In experiments on unstrained WS2 (3R, R3m), the optical gap is 2.07 eV.
Task: estimate the GW (G0W0@PBE) result for 3R-tungsten(IV) sulfide (R3m) (+1.6% uniaxial strain along [11-20]).
Answer: theoretical E_g 1.29 eV

Task: estimate the HSE06@PBE result for gallium aluminum nitride (GaAlN2) (P3m1) (+2.4% biaxial strain in the (0001) plane, other dimensions held).
Answer: theoretical E_g 3.54 eV

Task: estimate the WC result for the Mn-Pt-Ni compound Mn2PtNi5 (Pmmm).
Answer: theoretical E_g 0.00 eV

Task: estimate the LDA (VWN) result for magnesium lead oxide (MgPbO2) (P4mm).
Answer: theoretical E_g 1.76 eV